First-principles data

trigonal LaYO3 [No. 156] by MACE-MPA-0 (machine-learned potential) -> formation energy -3.6 eV atom⁻¹
ZrS2, 2D form by PET-MAD-S 1.6+D3(BJ) (machine-learned potential) -> formation energy -1.8 eV atom⁻¹
orthorhombic CoNiGeSi [No. 25] by PET-OMat-S (machine-learned potential) (remark: doubtful: it relaxed to a cell whose proportions differ from the given one's by over 8%) -> formation energy -0.3 eV atom⁻¹
monoclinic LuScPBi [No. 11], 2 + 2 superlattice by PET-OMat-S (machine-learned potential) -> formation energy -1.1 eV atom⁻¹
monoclinic Sn2Ge2SSeTe2 [No. 6], 2 + 2 superlattice by rev-vdW-DF2 -> formation energy -0.3 eV atom⁻¹
cubic Mn3InC [No. 221] by DFT (LDA) -> formation energy 0.0 eV atom⁻¹
monoclinic Ag2Cu2NiPdSn2 [No. 6], 1 + 1 superlattice by DFT-PBEsol -> formation energy -0.1 eV atom⁻¹
hexagonal CrSiMo2N4 [No. 187], 1 + 1 superlattice by SevenNet-0 (machine-learned potential) -> formation energy -0.3 eV atom⁻¹
tetragonal Cu2Co2N [No. 123] by rSCAN (remark: doubtful: it includes the strain energy of another functional's geometry) -> formation energy 0.3 eV atom⁻¹
monoclinic Fe2CoPt3NiRh [No. 6], 2 + 2 superlattice by DFT-PBE -> formation energy -0.2 eV atom⁻¹
monoclinic Zn6SSe5 [No. 8] by DFT-PBEsol -> formation energy -0.7 eV atom⁻¹
orthorhombic TiCoPtCu [No. 47] by optB86b-vdW (remark: doubtful: it includes the strain energy of another functional's geometry) -> formation energy -0.5 eV atom⁻¹
tetragonal NiPtFe2 [No. 123], 1 + 1 superlattice by DFT-PBE -> formation energy -0.1 eV atom⁻¹
Fe2CoPt3Ni2 [Pmm2] by SevenNet-0 (machine-learned potential) -> formation energy -0.1 eV atom⁻¹
AlInGa2N2As2 [Pmm2], 1 + 1 superlattice by MACE-MPA-0 (machine-learned potential) (remark: doubtful: it relaxed to a cell whose proportions differ from the given one's by over 8%) -> formation energy -0.2 eV atom⁻¹
hexagonal MoCrAlC [No. 186] by DFT-PBE (remark: doubtful: it includes the strain energy of another functional's geometry) -> formation energy -0.1 eV atom⁻¹
TaNbCTe [Imm2] by rVV10 (remark: doubtful: it includes the strain energy of another functional's geometry) -> formation energy 0.1 eV atom⁻¹
InGaNAs [Pmm2] by PBE+D3 (remark: doubtful: it includes the strain energy of another functional's geometry) -> formation energy 0.0 eV atom⁻¹
orthorhombic LaGdGe2Sn2 [No. 25], 2 + 2 superlattice by MACE-MPA-0 (machine-learned potential) -> formation energy -0.5 eV atom⁻¹
tetragonal ordered MgTe0.5Se0.5 [No. 123], 3 + 3 superlattice by DFT-PBE -> formation energy -1.0 eV atom⁻¹
hexagonal NiFe [No. 187] by DFT-PBEsol -> formation energy 0.0 eV atom⁻¹
rhombohedral VTaC2 [No. 166] by SevenNet-l3i5 (machine-learned potential) -> formation energy -0.5 eV atom⁻¹
orthorhombic TaInSeS [No. 25], 3 + 3 superlattice by DFT-PBEsol -> formation energy -0.8 eV atom⁻¹
defect chalcopyrite HgAl2S4 by DFT-PBEsol -> formation energy -0.8 eV atom⁻¹
orthorhombic Sn4SSe2Te [No. 47] by DFT-r2SCAN -> formation energy -0.3 eV atom⁻¹
In3GaTeSeS2 [P3m1], 3 + 3 superlattice by r²SCAN+D3(BJ) -> formation energy -0.6 eV atom⁻¹
BaSrMoWO6 [P4mm], 1 + 1 superlattice by DFT-PBEsol -> formation energy -2.5 eV atom⁻¹
monoclinic HfZrS2TeSe [No. 6], 1 + 1 superlattice by DFT-PBEsol (remark: doubtful: it includes the strain energy of another functional's geometry) -> formation energy -1.4 eV atom⁻¹
YNiCo [Imma] by RPBE (remark: doubtful: it includes the strain energy of another functional's geometry) -> formation energy -0.2 eV atom⁻¹
rhombohedral ordered Sn0.5Si0.5 [No. 166] by DFT-r2SCAN -> formation energy 0.3 eV atom⁻¹
tetragonal CsSc2CAs [No. 99] by RPBE (remark: doubtful: it includes the strain energy of another functional's geometry) -> formation energy -0.5 eV atom⁻¹
orthorhombic La2Pt2SiGe [No. 25], 2 + 2 superlattice by r²SCAN+rVV10 (remark: doubtful: it includes the strain energy of another functional's geometry) -> formation energy -1.2 eV atom⁻¹